DFT results

At the B3LYP-D4/C-PCM level, the first intermediate in the aqueous cleavage of the Si-O bond of Si(OH)3-OH by HF (6 further explicit waters, etchant at 1 mol/L, associative path; at this point: adduct) shows a Si-O distance (bond to the leaving group) of 1.683 Å, a Si-F distance (new bond) of 1.796 Å and an angle between the new bond and the bond to the leaving group of 88 degrees.
At the B3LYP-D4/C-PCM level, the first transition state for cleavage of the Si–O bond in the SiO₂ cluster model Si(OH)₃-OSi(OH)₂F by OH⁻ in aqueous solution (3 further explicit waters, etchant at 1 mol/L, associative path; at this point: Si-O forms and 2 H transfers) shows a Si-O distance (bond to the leaving group) of 1.665 Å, a magnitude of the imaginary frequency of 979 cm-1, a Si-O distance (forming bond) of 1.879 Å and an angle between the forming bond and the bond to the leaving group of 87 degrees.
According to B3LYP-D4/C-PCM, the fourth intermediate in the aqueous cleavage of the Si-O bond of Si(OH)F2-OSi(OH)3 (a cluster model of SiO2) by H2F3⁻ (3 further explicit waters, etchant at 1 mol/L, associative path; at this point: adduct) has a Si-O distance (bond to the leaving group) of 1.904 Å.
According to B3LYP-D4/C-PCM, the intermediate in the aqueous cleavage of the Si-O bond of SiH3-OH by water (3 further explicit waters, in pure water, associative path; at this point: adduct) has a Si-O distance (bond to the leaving group) of 1.847 Å.
At the B3LYP-D4/C-PCM level, the third transition state in the aqueous cleavage of the Si-O bond of Si(OH)3-OC2H5 (a cluster model of deposited SiO2) by water (3 further explicit waters, in pure water, associative path; at this point: 2 H transfers) shows a Si-O distance (bond to the leaving group) of 1.796 Å and a magnitude of the imaginary frequency of 699 cm-1.
According to B3LYP-D4/C-PCM, the fourth transition state in the aqueous cleavage of the Si-O bond of Si-OH at a corner of the cage Si4O6, whose other corners bear H (a cluster model of SiO2) by acid hydrolysis with H3O⁺ (3 further explicit waters, etchant at 1 mol/L, associative path; at this point: Si-O breaks) has a Si-O distance (bond to the leaving group) of 2.481 Å and a magnitude of the imaginary frequency of 99 cm-1.
According to B3LYP-D4/C-PCM, the 3rd TS of Si-O scission in SiO₂ wet etching (etchant HF, water solvent, cluster model Si(OH)₂F-OSiH₃) (4 further explicit waters, etchant at 1 mol/L, associative path; at this point: Si-O breaks) has a Si-O distance (bond to the leaving group) of 2.182 Å and a magnitude of the imaginary frequency of 129 cm-1.
At the ωB97X-D3(BJ) level, the product complex of the gas-phase ligand exchange Ir(hfac)(CO)2 + SiH3N(CH3)2 → Ir(N(CH3)2)(CO)2 + SiH3OC(CF3)(CHC(CF3)(O)) (singlet; hfac: hexafluoroacetylacetonate) shows a Si-O distance (bond that the reaction forms) of 1.84 Å and a Si-O Mayer bond order (bond that the reaction forms) of 1.19.
According to B3LYP-D4/C-PCM, the first intermediate in the aqueous cleavage of the Si-O bond of SiF3-OZr(OH)3 (a cluster model of a silicate of Zr) by HF2⁻ (3 further explicit waters, etchant at 1 mol/L, associative path; at this point: adduct) has a Si-O distance (bond to the leaving group) of 1.626 Å.
According to B3LYP-D4/C-PCM, the intermediate in the aqueous cleavage of the Si-O bond of Si(CH3)2-O in the ring Si(CH3)2O(SiH2O)2 (a cluster model of a low-k organosilicate) by HF2⁻ (3 further explicit waters, etchant at 1 mol/L, associative path; at this point: adduct) has a Si-O distance (bond to the leaving group) of 1.715 Å, a Si-F distance (new bond) of 1.927 Å and an angle between the new bond and the bond to the leaving group of 84 degrees.
According to B3LYP-D4/C-PCM, the first transition state in the aqueous cleavage of the Si-O bond of Si(OH)3-OC(O)CH3 (a cluster model of deposited SiO2) by acid hydrolysis with H3O⁺ (3 further explicit waters, etchant at 1 mol/L, associative path; at this point: Si-O forms) has a Si-O distance (bond to the leaving group) of 1.725 Å, a magnitude of the imaginary frequency of 156 cm-1, a Si-O distance (forming bond) of 2.336 Å and an angle between the forming bond and the bond to the leaving group of 177 degrees.
According to B3LYP-D4/C-PCM, the first intermediate in the aqueous cleavage of the Si-O bond of SiF-O at a corner of the cage Si4O6, whose other corners bear H (a cluster model of SiO2) by water (helped by H3PO4) (3 further explicit waters, etchant at 1 mol/L, associative path; at this point: adduct) has a Si-O distance (bond to the leaving group) of 1.691 Å.
At the B3LYP-D4/C-PCM level, intermediate IM2 in the attack of H₃PO₄ on Si(OSiH₃)(OH)₂-OSiH₃ (a molecular model of SiO₂) leading to Si–O cleavage in water (2 further explicit waters, etchant at 1 mol/L, associative path; at this point: adduct) shows a Si-O distance (bond to the leaving group) of 1.957 Å.
According to B3LYP-D4/C-PCM, TS3 (aq.) of Si-O bond hydrolysis in cluster Si(OSiH₃)₂(OH)-OH modelling SiO₂ by neutral water (3 further explicit waters, in pure water, associative path; at this point: H transfer) has a Si-O distance (bond to the leaving group) of 1.747 Å and a magnitude of the imaginary frequency of 448 cm-1.
At the B3LYP-D4/C-PCM level, the first transition state in the aqueous cleavage of the Si-O bond of Si(CH3)2(OH)-OSi(OH)3 (a cluster model of a low-k organosilicate) by F⁻ with NH4⁺ (3 further explicit waters, etchant at 1 mol/L, its parts already together, associative path; at this point: Si-F forms) shows a Si-O distance (bond to the leaving group) of 1.662 Å, a magnitude of the imaginary frequency of 148 cm-1, a Si-F distance (forming bond) of 2.268 Å and an angle between the forming bond and the bond to the leaving group of 83 degrees.
According to B3LYP-D4/C-PCM, transition state 2 of the aqueous-phase Si(OH)₃-OSiH₃ + H₃PO₄ reaction (Si–O scission, cluster model of SiO₂) (1 further explicit water, etchant at 1 mol/L, associative path; at this point: H transfer) has a Si-O distance (bond to the leaving group) of 1.838 Å and a magnitude of the imaginary frequency of 360 cm-1.
At the B3LYP-D4/C-PCM level, the intermediate in the aqueous cleavage of the Si-O bond of Si(OH)3-OGe(OH)3 (a cluster model of SiGe's oxide) by OH⁻ with N(CH3)4⁺ (3 further explicit waters, etchant at 1 mol/L, its parts already together, associative path; at this point: adduct) shows a Si-O distance (bond to the leaving group) of 1.782 Å.
At the B3LYP-D4/C-PCM level, the second transition state in the aqueous cleavage of the Si-O bond of Si(OSiH3)(CH3)2-OSiH3 (a cluster model of a low-k organosilicate) by F⁻ with NH4⁺ (3 further explicit waters, etchant at 1 mol/L, its parts already together, associative path; at this point: Si-O breaks) shows a Si-O distance (bond to the leaving group) of 2.398 Å and a magnitude of the imaginary frequency of 120 cm-1.
According to B3LYP-D4/C-PCM, the third transition state in the aqueous cleavage of the Si-O bond of Si(OH)3-OH by H3PO4 (6 further explicit waters, etchant at 1 mol/L, associative path; at this point: Si-O breaks) has a Si-O distance (bond to the leaving group) of 2.230 Å and a magnitude of the imaginary frequency of 135 cm-1.
At the B3LYP-D4/C-PCM level, the third transition state in the aqueous cleavage of the Si-O bond of SiF3-OSiH3 (a cluster model of SiO2) by acetic acid (3 further explicit waters, etchant at 1 mol/L, associative path; at this point: 2 H transfers) shows a Si-O distance (bond to the leaving group) of 1.798 Å and a magnitude of the imaginary frequency of 517 cm-1.
According to B3LYP-D4/C-PCM, the intermediate in the aqueous cleavage of the Si-O bond of SiF2-O in the ring SiF2O(SiH2O) (a cluster model of strained SiO2) by HF with H3O⁺ (3 further explicit waters, etchant at 1 mol/L, its parts already together, associative path; at this point: adduct) has a Si-O distance (bond to the leaving group) of 1.933 Å.
According to ωB97X-D3(BJ), the homogeneous gas reaction in which Si(CH₃)(OCH₃)₃ and Al(CH₃)₃ swap ligands to yield Si(CH₃)₂(OCH₃)₂ and Al(CH₃O)(CH₃)₂ has a Si-O distance (reacting bond in the first reactant) of 1.64 Å, a Si-O Mayer bond order (reacting bond in the first reactant) of 1.19, a Hirshfeld charge on the Si in the first reactant of 0.51 e, a Al-C distance (reacting bond in the second reactant) of 1.96 Å, a Al-C Mayer bond order (reacting bond in the second reactant) of 1.05 and a Hirshfeld charge on the Al in the second reactant of 0.59 e.
At the ωB97X-D3(BJ) level, the gas-phase protolysis SiH2I2 + H2O2 → SiHI2OOH + H2 shows a Si-O distance (new bond in the first product) of 1.67 Å, a Si-O Mayer bond order (new bond in the first product) of 1.23, a Hirshfeld charge on the Si in the first product of 0.30 e, a H-H distance (new bond in the second product) of 0.76 Å and a H-H Mayer bond order (new bond in the second product) of 1.00.
According to B3LYP-D4/C-PCM, the first intermediate in the aqueous cleavage of the Si-O bond of SiF3-OSi(OH)3 (a cluster model of SiO2) by F⁻ (4 further explicit waters, etchant at 1 mol/L, associative path; at this point: adduct) has a Si-O distance (bond to the leaving group) of 1.631 Å.
According to B3LYP-D4/C-PCM, the first transition state in the aqueous cleavage of the Si-O bond of Si(CH2OH)(OH)2-OSiH3 (a cluster model of a low-k film or a silane's monolayer) by HF (3 further explicit waters, etchant at 1 mol/L, associative path; at this point: Si-F forms) has a Si-O distance (bond to the leaving group) of 1.679 Å, a magnitude of the imaginary frequency of 142 cm-1, a Si-F distance (forming bond) of 2.170 Å and an angle between the forming bond and the bond to the leaving group of 178 degrees.
According to B3LYP-D4/C-PCM, the second intermediate in the aqueous cleavage of the Si-O bond of Si(NH2)2(OH)-OSiH3 (a cluster model of silicon oxynitride) by HF with H3PO4 (3 further explicit waters, etchant at 1 mol/L, its parts already together, associative path; at this point: adduct) has a Si-O distance (bond to the leaving group) of 1.636 Å, a Si-F distance (new bond) of 1.640 Å and an angle between the new bond and the bond to the leaving group of 117 degrees.
According to B3LYP-D4/C-PCM, the 3rd TS of Si-O scission in SiO₂ wet etching (etchant H₃PO₄, water solvent, cluster model SiF₃-OSiH₃) (1 further explicit water, etchant at 1 mol/L, associative path; at this point: H transfer) has a Si-O distance (bond to the leaving group) of 1.795 Å and a magnitude of the imaginary frequency of 676 cm-1.
According to B3LYP-D4/C-PCM, the third transition state in the aqueous cleavage of the Si-O bond of SiF3-OTi(OH)3 (a cluster model of a silicate of Ti) by HF2⁻ (3 further explicit waters, etchant at 1 mol/L, associative path; at this point: 3 H transfers) has a Si-O distance (bond to the leaving group) of 1.791 Å and a magnitude of the imaginary frequency of 578 cm-1.
At the B3LYP-D4/C-PCM level, the first transition state in the aqueous cleavage of the Si-O bond of Si(OSiH3)3-OH (a cluster model of SiO2) by NH2O⁻ (3 further explicit waters, etchant at 1 mol/L, associative path; at this point: Si-O forms and H transfer) shows a Si-O distance (bond to the leaving group) of 1.636 Å, a magnitude of the imaginary frequency of 117 cm-1, a Si-O distance (forming bond) of 2.405 Å and an angle between the forming bond and the bond to the leaving group of 79 degrees.
According to B3LYP-D4/C-PCM, the second transition state in the aqueous cleavage of the Si-O bond of Si(OSiH3)2(OH)-OH (a cluster model of SiO2) by HO2⁻ (keeping its O-O bond) (3 further explicit waters, etchant at 1 mol/L, associative path; at this point: H transfer) has a Si-O distance (bond to the leaving group) of 1.940 Å and a magnitude of the imaginary frequency of 263 cm-1.
According to B3LYP-D4/C-PCM, the intermediate in the aqueous cleavage of the Si-O bond of Si(OH)3-OSi(NH2)3 (a cluster model of silicon oxynitride) by HF (3 further explicit waters, etchant at 1 mol/L, associative path; at this point: adduct) has a Si-O distance (bond to the leaving group) of 1.724 Å, a Si-F distance (new bond) of 1.763 Å and an angle between the new bond and the bond to the leaving group of 179 degrees.
According to B3LYP-D4/C-PCM, the second intermediate in the aqueous cleavage of the Si-O bond of Si(OSiH3)(OH)2-OSiH3 (a cluster model of SiO2) by water (6 further explicit waters, in pure water, associative path; at this point: adduct) has a Si-O distance (bond to the leaving group) of 1.959 Å.